According to r2SCAN+rVV10, the random-alloy phase of ZrSe₀.₇₅S₂.₂₅ (space group #11) has a mean Zr–Se NN distance of 2.76 Å, a mean Zr–S NN distance of 2.68 Å, a mean separation between nearest-neighbor selenium atoms of 2.34 Å, a mean Se–S NN distance of 2.21 Å and a mean separation between nearest-neighbor sulfur atoms of 2.07 Å.

According to r²SCAN, the random-alloy phase of Ti₀.₂₃₃Zr₀.₇₆₇C (space group #225) has a mean Ti–C NN distance of 2.27 Å and a mean Zr–C NN distance of 2.33 Å.

According to r²SCAN, the random-alloy phase of Cu₀.₂₅₄Rh₀.₇₄₆ (space group #225) has a mean separation between nearest-neighbor copper atoms of 2.62 Å, a mean Cu–Rh NN distance of 2.66 Å and a mean separation between nearest-neighbor rhodium atoms of 2.66 Å.

At the r²SCAN level, the random-alloy phase of V₂.₂₅Cr₀.₇₅S₄ (space group #12) shows a mean V–S NN distance of 2.45 Å and a mean Cr–S NN distance of 2.42 Å.

According to r²SCAN, a random alloy of Zn0.938Cu0.062O (space group P63mc) has a mean Zn–O NN distance of 1.97 Å and a mean Cu–O NN distance of 1.98 Å.

At the r²SCAN level, the random-alloy phase of Ti₀.₂₅Hf₀.₇₅CuSn (space group #186) shows a mean separation between nearest-neighbor titanium atoms of 3.15 Å, a mean Ti–Hf NN distance of 3.17 Å, a mean Ti–Cu NN distance of 3.04 Å, a mean Ti–Sn NN distance of 2.98 Å, a mean separation between nearest-neighbor hafnium atoms of 3.20 Å and a mean Hf–Cu NN distance of 3.03 Å.

According to r²SCAN, the random-alloy phase of Lu₂RuTiO₇ (space group #227) has a mean Ru–O NN distance of 1.99 Å and a mean Ti–O NN distance of 1.96 Å.

According to r2SCAN+rVV10, a random alloy of AlSb0.109P0.891 (space group F-43m) has a mean Al–Sb NN distance of 2.59 Å and a mean Al–P NN distance of 2.38 Å.